First-principles data

NH2 adsorbed on Ru(0001) precovered with 2.9 PF3 per nm², 1.02 nm² cell
functional: rev-vdW-DF2
minimum bond length from adsorbed-species nitrogen to surface ruthenium: 2.11 angstrom
d(N–H) in the adsorbate: 1.03 angstrom